Q: What does DFT (PBEsol) give for tetragonal Rb$_2$KInF$_6$?
A: The calculated widest gap near the Fermi level is 5.484 eV and the calculated gap between filled and empty levels is 5.484 eV.

Q: What does r2SCAN+rVV10 give for a neutral Se vacancy (site 1 of 5) in Zn8SSe7 (P1) (32-atom cell)?
A: The calculated widest gap near the Fermi level is 2.086 eV and the calculated gap between filled and empty levels is 2.086 eV.

Task: estimate the DFT (PBEsol) result for a P$_\text{O}$ center in zirconium germanate (ZrGeO$_4$) (I4$_1$/amd, #141) (on 1 of 24 sublattice sites).
Answer: calculated widest gap near the Fermi level 1.572 eV and calculated gap between filled and empty levels 0.468 eV

Task: estimate the DFT (PBEsol) result for a neutral As vacancy in a sheet of As2Te3 (35-atom cell).
Answer: calculated widest gap near the Fermi level 0.751 eV and calculated gap between filled and empty levels 0.000 eV

Q: What does hybrid DFT (HSE06) give for As substituting for Se (site 2 of 7) in Be3Cd2Zn2Se7 (Cm) (1 in 21) (remark: doubtful: the run may have ended in a false, metastable or unconverged electronic or spin state)?
A: The calculated widest gap near the Fermi level is 2.154 eV.

Q: What does DSH give for KInP (C2/m)?
A: The calculated widest gap near the Fermi level is 1.437 eV and the calculated gap between filled and empty levels is 1.437 eV.

Task: estimate the hybrid DFT (HSE06) result for a neutral O$_\text{i}$ center in Cs$_2$AuCuSe$_2$ (C2/m, #12) (36 atoms per supercell).
Answer: calculated widest gap near the Fermi level 2.332 eV and calculated gap between filled and empty levels 2.332 eV

Task: estimate the B3LYP+SOC result for Ga$_5$AlAsSb$_5$ (Pm, #6).
Answer: calculated widest gap near the Fermi level 0.675 eV and calculated gap between filled and empty levels 0.675 eV

Q: What does hybrid DFT (HSE06) give for Sn substituting for Al in Ga2AlAsSe3 (Cm) (1 in 6)?
A: The calculated widest gap near the Fermi level is 0.914 eV and the calculated gap between filled and empty levels is 0.000 eV.

Q: What does vdW-DF2 give for a Cd$_\text{Tl}$ center (site 1 of 2) in FrTl$_3$I$_4$ (Cmmm, #65) (on 1 of 12 sublattice sites)?
A: The calculated widest gap near the Fermi level is 1.569 eV and the calculated gap between filled and empty levels is 0.048 eV.

Q: What does HSE12s give for a Ru$_\text{Fe}$ center in iron(III) fluoride (FeF$_3$) (I4$_1$/amd, #141) (on 1 of 8 sublattice sites) (remark: doubtful)?
A: The calculated widest gap near the Fermi level is 3.188 eV.

Task: estimate the r2SCAN0 result for a Sb$_\text{Si}$ center in orthorhombic bismuth metasilicate (Cmc2$_1$, #36) (on 1 of 4 sublattice sites) (remark: doubtful).
Answer: calculated widest gap near the Fermi level 2.356 eV